Computed values

NaFe2TiO6 [C2, No. 5] by DFT (r2SCAN) => formation energy per atom -2.05 eV/atom
SrCo(TeO3)2 [P21, No. 4] by r²SCAN+U => density ρ 5.49 g/cm³
SrFe2O6 [P-31m] by r²SCAN+U => cell volume per atom 12.4 Å^3/atom
W2ReB6 [Cmcm, No. 63], without spin polarization by DFT-PBE => compression modulus 320 GPa
IrZnGe [P4/nmm, No. 129] by DFT (r2SCAN) => formation energy per atom -0.25 eV/atom
BPO3F2 [Cc, No. 9] by DFT-PBE => cell volume per atom 12.8 Å^3/atom
Ba5Lu2Hf5O18 [P3, No. 143] by DD-RSH-CAM with spin-orbit coupling => calculated DD-RSH-CAM direct–fundamental gap difference Eg,dir − Eg 0.05 eV
LiZnVO4 [Pc] by hybrid DFT (HSE06) => calculated electronic band gap 4.93 eV
VReBr6 [P-62m, No. 189] by r²SCAN+U+rVV10 => formation energy per atom -0.69 eV/atom
Y(IO3)2Cl [R-3m] by r²SCANh => calculated direct band gap 4.14 eV, density ρ 4.07 g/cm³, energy above the convex hull of competing phases 20 meV/atom
KCr3V2S8 [C2/m, No. 12] by DFT (r2SCAN) => formation energy per atom -1.20 eV/atom
CePtSi2 [P4/nmm] by DFT (r2SCAN) => formation energy per atom -0.68 eV/atom
Nd3Au3Bi4 [I-43d, No. 220] by DFT-PBE (remark: 4f moments left out) => magnetic moment per atom 0.00 μB/atom
LiCdBO3 [P-6] by r²SCANh => magnetic moment per atom 0.00 μB/atom
Rb2KMnF6 [I4/m, No. 87] by r²SCAN+U (remark: the magnetic order is undecided) => magnetic moment per atom 0.40 μB/atom
LiGdCuI5 [Cc, No. 9] by DFT (r2SCAN) (remark: the magnetic order is undecided) => site magnetic moment (max.) 7.00 Bohr magnetons, magnetization 0.28 T, lowest energy among non-FM spin configurations, referenced to FM 0.0 meV per magnetic atom
K2ZnCl2F2 [I4/mmm, No. 139] by DFT (r2SCAN) => cell volume per atom 19.6 Å^3/atom
CoMnN2 [P-4m2, No. 115] by DFT (r2SCAN) => density ρ 5.75 g/cm³, cohesive energy Ec 4.62 eV/atom, N(EF) 0.206 per eV per atom
Sr2Au3P2I [R-3m, No. 166] by DFT-PBE => cell volume per atom 26.6 Å^3/atom
IrSeBr [P63mc, No. 186] by r²SCAN+D4 => formation energy per atom -0.34 eV/atom
Ag2SrI4 [R3m, No. 160] by hybrid DFT (HSE06) => calculated electronic band gap 2.50 eV
Na4TiSe4 [P-421c, No. 114] by HSEsol => magnetic moment per atom 0.00 μB/atom
TlCoCl3 [Pnma] by r²SCAN+U => magnetic moment per atom 0.00 μB/atom
LiSc2SbO6 [P21/c] by DFT (r2SCAN) => formation energy per atom -2.81 eV/atom